Simulation summary

compound  space group  system  method  remark  E_bind (> 0 attractive, < 0 repulsive) [eV]
Ru  P63/mmc, No. 194  Ti_Ru + H_i defect complex, 96-site supercell, 3.29 Å apart, sharing 3 host neighbours, H beside 6 Ru  RPBE on rescaled r²SCAN geometries  not checked against measurements  0.049